{"formula": "bare Si(100), with buckled dimers (p(2×2))", "case": "etch step NF3(g) → F (on 1 Si) + NF2 (on 1 Si) (NF3 breaking its N-F bond), 1.18 nm² cell", "xc": "RPBE//r2SCAN+rVV10", "remark": "not checked against measurements", "pre-reaction adsorption energy, negative for a bound state [eV]": 0.27, "ΔE from the separated reactants to the product [eV]": -3.92}